{"compound": "TlAgSe", "space_group": "P4/nmm", "method": "r²SCAN", "high-frequency dielectric constant ε_∞ (r2SCAN)": 12.73}